Calculated properties

[r2SCAN] TiCu2Zn3 [No. 123]: elastic shear modulus = 57.6 GPa, Young's modulus of elasticity = 150 GPa, Poisson's ratio = 0.30, mass density = 7.66 g/cm³, inverse volume compressibility = 127 GPa, universal elastic anisotropy index = 2.2
[r2SCAN shifted to the HSE06 gap] Ba2CuPuO6 [No. 87]: RI at 589 nm (polarization ⊥ c) = 2.42, index of refraction for c-polarized light (589 nm) = 2.25
[r2SCAN+rVV10] La8P3Te4S [R-3m]: mean La Bader volume = 23.6 Å3, mean P Bader volume = 32.7 Å3, mean Te Bader volume = 41.7 Å3, mean S Bader volume = 29.8 Å3
[r2SCAN+rVV10] C24H30N4NiO2 [P-1]: formation energy from the elements = -0.10 eV atom⁻¹